Simulation summary

AgSn2 in I4/mcm by r2SCAN → average partial charge on silver by Bader partitioning -0.28 e, average partial charge on tin by Bader partitioning 0.14 e
Y2Rh3PtIn2 in P3m1 by r2SCAN → hyperbolic spectral bandwidth Δ(ħω) 0.00 eV, average interband ε₂ between 800 and 2500 nm 42